Computed values

r2SCAN predicts that CsRbIn2O2 (P1) has a volume of 26.8 Å³ per atom.

HSE06 predicts that a (010)-cut slab of Ba4Ag2N (about 12 Å thick (on the ordered crystal's own axes)) has a work function of 2.13 eV.